DFT results

With r2SCAN on r2SCAN+rVV10 geometries, we obtain for an N atom (in C7H13N2Ti; bonded to 2 C and Ti; accepting an H bond from N) of the adsorbed product of the step N-Ti(C5H5)(NMe2)2* + NH3 → N-Ti(C5H5)(NH2)(NMe2)* + HNMe2 (earlier: TiCp(NMe2)3 binds at N-H and loses NMe2 as HNMe2) on TiN(111), with a full layer of NH in the places of the next N (coverage 1.08 per nm²) (remark: an idealized termination; the product may have lower forms) a Bader effective charge of nitrogen in the ground state of -1.23 e.
With r²SCAN, we obtain for a complex of a substitutional Ca impurity at the Ga site and interstitial H in GaN (in the q = 0 charge state) a mean Bader charge on the 2 N atoms in the higher-valued of 2 groups at 3.3 Å from the defect centre of -1.61 e, a Bader partial charge q on one nitrogen atom lying 3.4 Å from the defect center of -1.62 e and a Ga Bader charge averaged over 3 atoms located 3.9 Å from the center of the defect of 1.61 e.
With r2SCAN on r2SCAN+rVV10 geometries, we obtain for an N atom (bonded to H and 2 C, and to Zr of the surface) of intact adsorbed HNMe2 on hydroxylated monoclinic ZrO2(-111), with 4.5 bridging OH per nm² (coverage 0.75 per nm²) a Bader effective charge of nitrogen in the ground state of -1.22 e, a final-state Bader charge of N, including the core-hole charge of -1.22 e and a Bader electron gain ΔN of the adsorbate in response to core ionization (overestimates the transferred charge) of 0.15.
Calculations on Si on Al's site next to Zn on Al's site in wurtzite AlN [P63mc] (charge 0) with r²SCAN yield a Bader partial charge q on one nitrogen atom lying 1.1 Å from the defect center of -2.27 e, a N Bader charge averaged over 2 atoms located 2.4 Å from the center of the defect of -2.40 e, a Bader partial charge q on one nitrogen atom lying 2.5 Å from the defect center of -2.25 e, a Bader partial charge q on one nitrogen atom lying 2.6 Å from the defect center of -2.26 e, a Bader partial charge q on one aluminum atom lying 2.6 Å from the defect center of 2.41 e and a Bader partial charge q on one aluminum atom lying 2.7 Å from the defect center of 2.41 e.
Calculations on an N atom (in C12H30N4W; bonded to C and W, and to Ta of the surface; one of 2 alike) of reacted W(NtBu)2(NMe2)2 (split into C10H24N3W (on N and Ta) and C2H6N (on Ta)) on distorted, bare (100) slab of cubic TaN (surface coverage 0.65 nm⁻²) with r2SCAN on r2SCAN+rVV10 geometries (remark: the thin slab distorts; the surface is metastable, as it has a lower form; other products may be lower) yield a Bader effective charge of nitrogen in the ground state of -1.31 e, a final-state Bader charge of N, including the core-hole charge of -1.22 e and a Bader electron gain ΔN of the adsorbate in response to core ionization (overestimates the transferred charge) of 0.78.
Calculations on a surface N atom (bonded to 2 H and Si, and to Zr of the adsorbate; donating an H bond to N; level with the adsorbate-free surface's top heavy atom; one of 2 alike) beside intact adsorbed ZrCl4 on (10-10)-oriented β-Si3N4 with surface concentrations of 4.5 × 10¹⁴ NH2/cm² and 4.5 × 10¹⁴ NH/cm² (surface coverage 0.76 nm⁻²) with r2SCAN on r2SCAN+rVV10 geometries yield a Bader effective charge of nitrogen in the ground state of -1.66 e and a final-state Bader charge of N, including the core-hole charge of -1.47 e.
Calculations on an N atom (in C2H5N; bonded to 2 C, and to 2 Co of the surface) of the adsorbed product of the step NMe2* → MeN=CH2* + H* (earlier: NMe2 is adsorbed alone) on clean Co(0001) surface (surface coverage 1.19 nm⁻²) with r2SCAN on r2SCAN+rVV10 geometries (remark: the product may have lower forms) yield a Bader effective charge of nitrogen in the ground state of -1.20 e, a final-state Bader charge of N, including the core-hole charge of -1.20 e and a Bader electron gain ΔN of the adsorbate in response to core ionization (overestimates the transferred charge) of 0.82.
With r2SCAN on r2SCAN+rVV10 geometries, we obtain for an N atom (in C11H24N3Zr; bonded to H, 2 C and Zr; donating an H bond to O) of reacted ZrCp(NMe2)3 (turned into C11H24N3Zr (with H from the slab, on O)) on amorphous Al2O3 with 7.2 OH groups/nm² (surface coverage 0.45 nm⁻²) (remark: one small patch, and a learned potential made the glass; the surface is metastable, as it has a lower form; other products may be lower) a Bader effective charge of nitrogen in the ground state of -1.23 e, a final-state Bader charge of N, including the core-hole charge of -1.22 e and a Bader electron gain ΔN of the adsorbate in response to core ionization (overestimates the transferred charge) of 0.10.
Calculations on N migration by the interstitial mechanism in Ti2AlC [P63/mmc] (at the highest saddle for diffusion in three dimensions, N next to 1 C, host C displaced off the lattice sites) with r²SCAN yield a Bader charge on N of -1.56 e and a Bader atomic volume of nitrogen of 9.9 Å^3.
With r²SCAN, we obtain for Be on B's site next to a vacancy of N in h-BN [P63/mmc] (at the measured lattice, charge -2, atom: N with 2 B at 1.40 to 1.41 Å and 1 Be at 1.60 Å, 1.6 Å from the defect) a ground-state partial charge on nitrogen from Bader analysis of -2.25 e and a shift in the QTAIM atomic charge of N from its value in the defect-free crystal of -0.03 e.
Calculations on an N atom (in C4H13N2Si; bonded to 2 C and Si) of the adsorbed product of the step O-H* + SiH(NMe2)3 → O-SiH(NMe2)2* + HNMe2 on OH-terminated bixbyite In2O3(111) with a bridging OH density of 3.4 nm⁻² (surface coverage 0.56 nm⁻²) with r2SCAN on r2SCAN+rVV10 geometries (remark: the product may have lower forms) yield a Bader effective charge of nitrogen in the ground state of -1.58 e, a final-state Bader charge of N, including the core-hole charge of -1.34 e and a Bader electron gain ΔN of the adsorbate in response to core ionization (overestimates the transferred charge) of 0.14.
Calculations on an N atom (in C3H10NSi; bonded to H and Si, and to Si of the surface) of reacted SiMe3(NHSiMe3) (split into C3H9Si (on Si) and C3H10NSi (on Si)) on bare NiSi(010), in the setting Pnma, whose b is the shortest axis (coverage 0.44 per nm²) with r2SCAN on r2SCAN+rVV10 geometries (remark: the thin slab distorts; the surface is metastable, as it has a lower form; other products may be lower) yield a Bader effective charge of nitrogen in the ground state of -1.95 e, a final-state Bader charge of N, including the core-hole charge of -1.57 e and a Bader electron gain ΔN of the adsorbate in response to core ionization (overestimates the transferred charge) of 0.44.
With r2SCAN on r2SCAN+rVV10 geometries, we obtain for an N atom (in C8H24N4Ta; bonded to 2 C and Ta; accepting an H bond from O; one of 4 alike) of the adsorbed product of the step O-H* + Ta(NMe2)5 → O-Ta(NMe2)4* + HNMe2 on hydroxyl-covered hexagonal La2O3(0001) bearing 10.0 OH groups per square nanometer (surface coverage 0.83 nm⁻²) (remark: one of several forms of this termination; the surface is metastable, as it has a lower form; the product may have lower forms; a little less sure, as it converged slowly) a final-state Bader charge of N, including the core-hole charge of -1.20 e and a Bader electron gain ΔN of the adsorbate in response to core ionization (overestimates the transferred charge) of 0.16.
Calculations on an N atom (in C2H6N; bonded to 2 C, and to Ga of the surface) of the adsorbed product of the step Hf(NMe2)3* → Hf(NMe2)2* + NMe2* (earlier: Hf(NMe2)4 dissociates at its bond to NMe2) on bare non-crystalline InGaZnO4 (surface coverage 0.86 nm⁻²) with r2SCAN on r2SCAN+rVV10 geometries (remark: one small patch, and a learned potential made the glass; the product may have lower forms) yield a Bader effective charge of nitrogen in the ground state of -1.26 e, a final-state Bader charge of N, including the core-hole charge of -1.18 e and a Bader electron gain ΔN of the adsorbate in response to core ionization (overestimates the transferred charge) of 0.29.
With r2SCAN on r2SCAN+rVV10 geometries, we obtain for an N atom (in C8H25HfN4; bonded to H, 2 C and Hf) of reacted Hf(NMe2)4 (turned into C8H26HfN4O (with H2O from the slab, on Ge and O)) on Ge(100)-(2×1), with one OH and one H on each dimer, and every OH on the same side of the row (coverage 0.78 per nm²) (remark: other products may be lower) a Bader effective charge of nitrogen in the ground state of -1.18 e, a final-state Bader charge of N, including the core-hole charge of -1.21 e and a Bader electron gain ΔN of the adsorbate in response to core ionization (overestimates the transferred charge) of 0.13.